DFT results

Formula	Case	Method	Remark	Result
GaN(10$\bar{1}$0) with one OH on each top Ga and one H on each top N, after adsorption of 4.1 HCl per nm²	0.99 nm² slab cell	r2SCAN+rVV10	a rebuilt layer, which a real surface needn't reach	mean net atomic charge (Bader) of added H with 1 N neighbours 0.42 e; mean H-N bond length for added H bonded to 1 N 1.023 Å
diamond(100)-(2×1), with one H on each dimer atom, after replacing 15.8 H per nm² by Br	1.01 nm² slab cell	r2SCAN+rVV10	a rebuilt layer, which a real surface needn't reach	mean net atomic charge (Bader) of added Br with 1 C neighbours -0.04 e; mean Br-C bond length for added Br bonded to 1 C 1.946 Å
initially bare tetragonal SrTiO3(001), TiO2-ended, after adsorbing 9.9 HCl per nm²	1.21 nm² cell	r2SCAN+rVV10	a rebuilt layer, which a real surface needn't reach	mean Bader charge of added Cl bonded to 1 H and 1 Sr -0.41 e; ⟨d_Cl–Sr⟩ for added Cl with 1 H and 1 Sr neighbors 3.041 Å; mean Cl-H bond length for added Cl bonded to 1 H and 1 Sr 1.355 Å
initially unpassivated aluminum (100) surface with nitrogen adsorbed to an areal density of 6.3 atoms/nm²	1.27 nm² slab cell	r2SCAN+rVV10	a rebuilt layer, which a real surface needn't reach	mean net atomic charge (Bader) of added N with 3 Al neighbours -2.44 e; mean N-Al bond length for added N bonded to 3 Al 1.828 Å
initially bare amorphous Al2O3, after adsorbing 14.4 HCl per nm²	1.11 nm² cell	r2SCAN+rVV10	a rebuilt layer, which a real surface needn't reach; one patch of a glass that a learned potential made	mean net atomic charge (Bader) of added Cl with 1 Al neighbours -0.80 e; mean Cl-Al bond length for added Cl bonded to 1 Al 2.148 Å
fluorinated anatase TiO2(101), with 5.2 terminal F and 5.2 bridging F per nm², after adsorbing 1.7 HF per nm²	1.16 nm² slab cell	r2SCAN+rVV10	a rebuilt layer, which a real surface needn't reach	mean net atomic charge (Bader) of added H with 1 O neighbours 0.65 e; mean H-O bond length for added H bonded to 1 O 0.970 Å
hydroxylated β-Ga2O3(010), with 5.8 terminal OH and 5.8 bridging OH per nm², after adsorbing 2.9 HF per nm²	1.37 nm² cell	r2SCAN+rVV10	the starting surface has a lower form	mean net atomic charge (Bader) of added F with 1 Ga neighbours -0.79 e; mean F-Ga bond length for added F bonded to 1 Ga 1.874 Å
ZrN(100), initially unterminated, after 4.8 N/nm² were exchanged for 2 O each	0.84 nm² slab cell	r2SCAN+rVV10	a rebuilt layer, which a real surface needn't reach	mean net atomic charge (Bader) of added O with 2 Zr neighbours -1.25 e; mean O-Zr bond length for added O bonded to 2 Zr 1.988 Å
bixbyite-type Y$_{2}$O$_{3}$(111) with 9.3 HBr per nm² adsorbed on the clean surface	1.94 nm² slab cell	r2SCAN+rVV10	a rebuilt layer, which a real surface needn't reach	mean net atomic charge (Bader) of added Br with 3 Y neighbours -0.74 e; mean Br-Y bond length for added Br bonded to 3 Y 2.984 Å